DFT results

* cubic vanadium metal (V) (Im-3m, No. 229), diffusion of interstitial Cl, HCl/H2 atmosphere at 1 bar per gas, treated as a dilute solid solution with no compound precipitation: r2SCAN+rVV10 + harmonic transition-state theory on rescaled r2SCAN geometries and vibrations (remark: not checked against measurements; run without spin, though r2SCAN would give the crystal moments) common logarithm of the permeability coefficient in atoms per metre per second at 100 °C -13.6, common logarithm of the permeability coefficient in atoms per metre per second at 400 °C 0.0, common logarithm of the permeability coefficient in atoms per metre per second at 800 °C 6.5
* otherwise clean InP(110) surface, reaction AsH3(g) + CH3* → AsH2* + CH4(g) (exchange with a surface group; the molecule's H atom bonds to the surface group's C atom, and the rest of the molecule stays on the surface) at a surface In atom, co-adsorbed H on an adjacent P, slab supercell with 1.47 nm² surface area per side: transition-state theory on r2SCAN+rVV10 (remark: not checked against measurements) log10 of the reaction rate per free site in s⁻¹ from the gas at 1 Torr and 400 °C 0.3, log10 of the reaction rate per free site in s⁻¹ from the gas at 1 Torr and 550 °C 0.6, log10 of the reaction rate per free site in s⁻¹ from the gas at 1 Torr and 700 °C 0.8, base-10 logarithm of the rate constant (s⁻¹) at 400 °C, with the adsorbed state as the initial state 5.6, base-10 logarithm of the rate constant (s⁻¹) at 550 °C, with the adsorbed state as the initial state 6.7, base-10 logarithm of the rate constant (s⁻¹) at 700 °C, with the adsorbed state as the initial state 7.5
* the reaction cyclo[CH2CH2CH2CHCHCH]* → chd* + H* on Pt(111), chd: 1,3-cyclohexadiene: RPBE//rev-vdW-DF2 (remark: not checked against measurements) energy change of the surface reaction, each species adsorbed on its own 0.07 eV
* amorphous In-Zn oxide (In:Zn = 5:1), O atom (bonded to 2 In and 2 Zn; to 1 In and 2 Zn without the defect; 3.92 Å from the defect) at an O vacancy (charge +2; the missing O was bonded to 4 In; nearest metals In at 1.8 Å, In at 2.4 Å, In at 2.9 Å, In at 3.0 Å and Zn at 3.2 Å): r2SCAN meta-GGA (remark: not checked against measurements; a learned potential made the glass; without the cell's charged background, about 0.2 eV higher per unit of positive charge; with the core hole its sign may differ) initial-state O 1s core-level shift (CLS) from the mean O binding energy in the defect-free film 0.14 eV, O 1s BE shift (initial state only, same atom, defective minus pristine) 0.64 eV
* bare Co(0001), N atom (bonded to 3 C, and to Co of the surface) of intact adsorbed NEt3, coverage 1.19 per nm²: r2SCAN on r2SCAN+rVV10 geometries Bader effective charge of nitrogen in the ground state -1.06 e
* hexagonal rhenium (Re) (P63/mmc, No. 194), suspended 0.97 nm diameter [2-1-10]-oriented nanowire, 14 atoms per unit cell, T = 300 K, transport along the wire axis: PBEsol on rescaled r2SCAN geometries (remark: not checked against measurements) ballistic conductance G_b with E_F shifted by -0.2 eV 13.2 G₀, ballistic conductance G_b with E_F shifted by -0.1 eV 13.3 G₀, ballistic conductance G_b with E_F shifted by +0.1 eV 13.5 G₀, ballistic conductance G_b with E_F shifted by +0.2 eV 13.6 G₀
* distorted, bare (100) slab of cubic TaN, surface Ta atom (bonded to 5 N, and to N of the adsorbate; 0.4 Å below the adsorbate-free surface's top heavy atom; one of 2 alike) beside intact adsorbed W(NtBu)2(NMe2)2, adsorbed at an areal density of 0.65/nm²: r2SCAN+rVV10 (remark: the thin slab distorts; the surface is metastable, as it has a lower form; at best metastable, as a reacted form is lower; a bond of the surface opens) min. Ta-N bond distance 2.26 angstrom, longest Ta–N bond length 2.47 angstrom, substrate–adsorbate bond distance d(Ta–N) 2.21 angstrom
* monoclinic hafnium(IV) oxide (P21/c, No. 14), pair made of Hf-site Nb and Hf-site Si (Nb_Hf–Si_Hf), charge -1, spin 1, about C1 symmetry, nucleus: Hf with 7 O at 2.04 to 2.27 Å, 3.3 Å from the atom with the most spin: DD-PBE0 on HSE06 geometries (remark: hardly checked against measurements for such a metal; the isotropic part lacks core polarization) isotropic hyperfine coupling constant of ¹⁷⁷Hf 3.97 MHz, ¹⁷⁷Hf dipolar HFC A_dip (A∥ = A_iso + 2A_dip) -0.16 MHz
* Ga2O3 in the amorphous state, O atom (bonded to 3 Ga; 3.71 Å from the defect) at an O vacancy holding one H (charge +1; as H on metal; the missing O was bonded to 3 Ga; nearest metals Ga at 1.8 Å, Ga at 2.1 Å, Ga at 2.4 Å, Ga at 3.2 Å and Ga at 3.5 Å): r2SCAN meta-GGA (remark: such values missed their lab check; a learned potential made the glass) C_Q(¹⁷O) 5.24 MHz, η_Q 0.58
* α-cristobalite SiO2(101) with 4.9 F per nm², ligand transfer F* + CF3COOH → CF3COO* + HF, which hands CF3COO to a top Si atom (originally bonded to 3 O and 1 F), 1.63 nm² cell: transition-state theory on r2SCAN+rVV10 (remark: this method missed its lab check on barriers) log10 of the reaction rate per free site (s⁻¹) from the gas at 1 Torr and 150 °C -7.9, log10 of the reaction rate per free site (s⁻¹) from the gas at 1 Torr and 250 °C -6.4, log10 of the reaction rate per free site (s⁻¹) from the gas at 1 Torr and 350 °C -5.4, base-10 logarithm of the forward rate constant in s⁻¹ at 150 °C, with the adsorbed state as the initial state -1.6, base-10 logarithm of the forward rate constant in s⁻¹ at 250 °C, with the adsorbed state as the initial state 0.9, base-10 logarithm of the forward rate constant in s⁻¹ at 350 °C, with the adsorbed state as the initial state 2.6
* CH4 adsorbed on GaAs(100)-(2×2), ending in As-S pairs, coverage 0.78 per nm², intact: rev-vdW-DF2//r2SCAN+rVV10 (remark: not checked against measurements) binding energy to the surface (negative if bound) -0.17 eV
* gallium mononitride (GaN), pair made of Ga-site Li and Ga-site Si (Li_Ga–Si_Ga), charge 0, spin 1/2, about Cs symmetry, nucleus: Si with 4 N at 1.73 to 1.79 Å, part of the defect, 5.13 Å from the atom with the most spin: HSE06 hybrid DFT site spin magnetisation (Voronoi-cell integration) 0.000 electrons
* magnesium monoxide (MgO), Mg-site Ti (Ti_Mg), charge +1, spin 1/2, about D4h symmetry, nucleus: O with 1 Ti at 2.01 Å and 5 Mg at 2.14 to 2.21 Å, 2.01 Å from the atom with the most spin, mean of 2 alike: HSE06 hybrid DFT oxygen-17 hyperfine interaction tensor eigenvalue closest to zero 1.48 MHz, principal component of A(¹⁷O) with the second-largest magnitude 2.58 MHz, oxygen-17 hyperfine interaction tensor eigenvalue farthest from zero 2.58 MHz, core spin-polarisation contribution to A_iso(¹⁷O) -1.63 MHz
* tungsten(IV) selenide (WSe2), lattice W atom given an initial recoil energy, 2H form, struck atom bound to 6 selenium atoms, supercell of 150 atoms at 0 K on the r2SCAN+rVV10 lattice, initial momentum approx. 3° off [0001] and 48° off the direction toward a bonded neighbour, its line passing 0.2 Å from the Se site 4.9 Å further on: r2SCAN molecular dynamics peak kinetic energy of the most energetic secondary recoil for a primary recoil of 6.91 eV 0.9 eV, peak kinetic energy of the most energetic secondary recoil for a primary recoil of 11.9 eV 1.6 eV, peak kinetic energy of the most energetic secondary recoil for a primary recoil of 14.3 eV 2.3 eV, peak kinetic energy of the most energetic secondary recoil for a primary recoil of 15.7 eV 2.1 eV, peak kinetic energy of the most energetic secondary recoil for a primary recoil of 17.2 eV 2.3 eV
* monoclinic scandium aluminum nitride ScAl7N8 (Cm, No. 8), Al-site Ir (Ir_Al), ordered compound, not a random alloy, Wyckoff site 2a, 4 × N at d_avg = 1.91 Å: r2SCAN with HSE06 band edges (remark: spin-orbit coupling matters here, and is left out; less sure for a partly filled d or f shell; the host's gap may be too narrow) charge-state transition level (+2/+1) referenced to the VBM 1.62 eV, charge-state transition level (+2/+1) under the CBM 3.73 eV, charge-state transition level (+1/0) referenced to the VBM 2.47 eV, charge-state transition level (+1/0) under the CBM 2.87 eV, charge-state transition level (0/-1) referenced to the VBM 3.29 eV, charge-state transition level (0/-1) under the CBM 2.06 eV
* bare Ge(100), with buckled dimers (p(2×2)), Al atom (bonded to 2 C and Cl, and to Ge of the surface) of intact adsorbed AlMe2Cl, coverage 0.78 per nm²: r2SCAN ΔSCF on r2SCAN+rVV10 geometries (remark: its lab check passed, but had no case like this; its calibration, in a metal, may not carry over; at best metastable, as a reacted form is lower) E_B(Al 2p3/2) (adsorbate-free surface E_vac = 0, calibrated to one experimental line) 77.68 eV
* a-InGaZnO4 (cooled at 270 K/ps) with interstitial H: HSE06 hybrid DFT (remark: a learned potential made the glass; not checked against measurements; the RPA puts such levels lower in energy; some of its traps are shallow in r2SCAN, and may ionise in a larger cell) spread (1σ) of the +1/-1 defect transition level over sites 0.25 eV
* In-Ga-Zn oxide (amorphous, 10:1:1 metal atomic ratio), O atom (neighbours In at 2.08 Å (which has 5 O), In at 2.09 Å (5 O), In at 2.19 Å (5 O), In at 2.39 Å (6 O)), pristine, quenched model 5, 1 eV broadening, energies calibrated against the measured ZnO peak: r2SCAN with half a core hole (remark: such values missed their lab check; a learned potential made the glass) O K-edge absorption onset at a cross section of 0.25 Mb 531.59 eV, intensity-weighted mean energy of the O K-edge absorption (528–548 eV) 538.35 eV, energy of the 1st of 3 peaks in the oxygen K-edge X-ray absorption spectrum 533.5 eV, energy of the 2nd of 3 peaks in the O K-edge XANES 537.4 eV, energy of the 3rd of 3 peaks in the O K-edge XAS spectrum 547.1 eV
* cubic wolfram (W) (Im-3m, No. 229), platinum replacing tungsten at the 71-degree mixed (1/2)⟨111⟩ dislocation, Burgers vector b = 1/2⟨111⟩, ξ = ⟨111⟩, glide on (110), linear defect density of 1 per 8.2 Å: GGA-PBEsol shortest interatomic distance to Pt in the bulk crystal 2.76 angstrom, Lowdin charge of Pt, bulk 0.41 e
* gas-phase dissociative electron attachment e⁻ + MoO2(NH2)(iPr-amd) → MoO(NH2)(iPr-amd) + O⁻, iPr-amd: N,N'-diisopropylacetamidinato: ωB97M-V//ωB97X-D3(BJ) (remark: not checked against measurements; far from the other functionals) thermochemical threshold at 0 K 3.98 eV
* bare α-Al2O3(0001), reaction Ta(NMe2)5 → Ta(NMe2)4* + NMe2* (dissociative adsorption), lateral cell size 1.37 nm²: r2SCAN+rVV10 (remark: not checked against measurements) reactant E_ad (negative for exothermic adsorption) -2.81 eV, reaction energy relative to the separated reactants -4.12 eV, reaction energy from separated reactants to product at the most stable site found -4.33 eV
* hexagonal tungsten monocarbide (WC) (P-6m2, No. 187), WC structure, sheared on the (0001) plane in the [2-1-10] direction, all other stresses zero: r2SCAN meta-GGA (remark: not checked against measurements; in r2SCAN an instability sets in before the peak) engineering shear strain γ at the ideal shear strength 24.5 %
* aluminium nitride (AlN), pair made of Al-site Be and a H interstitial (Be_Al–H_i), M_tot = 1 μ_B at q = -1, M_tot = 0 μ_B at q = -2: HSE06 hybrid DFT (remark: one charge is never the lowest (negative U); the pair isn't bound at some charges; such energies were too low in their lab check) classical (Franck-Condon) emission energy for radiative electron capture at charge -1 1.06 eV, E_abs for electron photoemission to the conduction band from q = -2 (vertical) 3.90 eV, vertical optical emission energy, defect to valence band, charge -2 before capture 1.69 eV, Franck-Condon photoionization energy for hole release from charge -1 4.53 eV
* amorphous In-Zn oxide (In:Zn = 2:1), Zn atom (bonded to 4 O; 2.26 Å from the defect) at interstitial H (charge -1; as H on metal; nearest metals Zn at 1.8 Å, In at 1.9 Å, Zn at 2.3 Å, Zn at 2.9 Å and In at 3.5 Å): r2SCAN meta-GGA (remark: not checked against measurements; a learned potential made the glass; usually not the lowest form at this charge; without the cell's charged background, about 0.2 eV higher per unit of positive charge; with the core hole its sign may differ) initial-state Zn 1s core-level shift (CLS) from the mean Zn binding energy in the defect-free film 0.02 eV, Zn 1s BE shift (initial state only, same atom, defective minus pristine) 0.03 eV
* the aqueous cleavage of the Si-O bond of Si(OSi(OH)3)F2-OSi(OH)3 (a cluster model of SiO2) by HF2⁻, 3 further explicit waters, etchant at 1 mol/L, associative path: r2SCAN-D4/SMD//B3LYP-D4 (remark: this method missed its lab check; the change with temperature is unreliable) decadic logarithm of the Eyring–Polanyi rate per bond in s⁻¹ at 80 °C with etchant at 1 mol dm⁻³ 9.1
* layered hexagonal phase of GaN containing magnesium at 6.25% and molybdenum at 2.08% of the cation sites, constrained to stay flat, 0 GPa, Ga44Mg3MoN48 quasirandom supercell, single configuration: HSE06 on r2SCAN+rVV10 geometries (remark: not checked against measurements) E_VBM − E_VBM(wurtzite), aligned at the anions 0.40 eV, conduction band minimum relative to that of the wurtzite phase, anion-aligned 0.29 eV
* cubic columbium carbide (NbC) (Fm-3m, No. 225), C-site Pt (Pt_C): PBEsol on r2SCAN geometries (remark: not checked against measurements; the ideal crystal is unstable in this method) Pt impurity formation energy, referenced to bulk Pt and diamond 3.38 eV
* a Si dangling bond (backed by two Si and one Ge) near the interface of SiO2 on Si0.5Ge0.5(001) strained to Si, 0.8 Å into the Si0.5Ge0.5 from interface 2, total charge 0, reaction: Si• + HCl → Si-Cl + H: r2SCAN meta-GGA (remark: one path at one site in one model; the released atom ends up bonded, not free; not checked against measurements) total-energy change from initial to final state -0.99 eV
* near-interface O vacancy complexed with 2 H atoms at SiO2/GaN(1-100), a-SiO2 side of interface 1, d = 0.7 Å: HSE06 hybrid DFT (remark: one site in one model; shallow levels aren't counted; includes a wider rearrangement of the stack) stable charge state q at E_F = E_V (GaN) 2 e, most stable defect charge when the Fermi energy is at the bottom of the GaN conduction band 0.00 e
* Si2Cl6 adsorbate on a clean wurtzite ZnO(10-10) slab, adsorbed without dissociation, 0.75/nm²: HSE06-D3//r2SCAN+rVV10 (remark: not checked against measurements; at best metastable, as a reacted form is lower in r2SCAN+rVV10) binding energy to the surface (negative if bound) -2.50 eV
* In2O3 in the amorphous state, one He atom, at one cell's bottleneck, in a ring of 3 In and 3 O atoms, centred 1.84 Å from the nearest atom of the undisturbed glass, closest contact He to O 1.99 Å, at the transition state: r2SCAN+rVV10 (remark: a learned potential made the glass; bonds of the glass change) harmonic wavenumber ν̃ of the highest-frequency guest mode in a rigid glass matrix 810 cm-1, 2nd highest guest harmonic frequency in the frozen-host approximation 780 cm-1
* tetragonal lanthanum copper silicide LaCu2Si2 (I4/mmm, No. 139): r2SCAN meta-GGA (remark: not checked against measurements) e-ph coupling constant 0.292, λ_tr (∥ a) 0.304, transport EPC constant λ_tr (c axis) 0.299, ω_ln (log-averaged phonon frequency) 19.2 meV